Simulation summary

LaB6 [Pm-3m], neutral B vacancy, B-rich; DFT (r2SCAN); formation energy without structural relaxation 3.61 eV
orthorhombic lithium copper vanadate, v_Li[0], under lithium-rich conditions; DFT (r2SCAN); formation energy without structural relaxation 4.79 eV
In2Ir [Fddd], V_In[0], Wyckoff site 16g, x = 0.12, y = 0.12, z = 0.54, indium-rich environment; DFT (r2SCAN); formation energy without structural relaxation 2.06 eV; ΔM_net 0.0 μ_B
SV3 [I-42m], v_V[0], 8f (0.36, 0, 0), under vanadium-rich growth conditions; DFT (r2SCAN); formation energy without structural relaxation 1.58 eV; ΔM_net 0.0 μ_B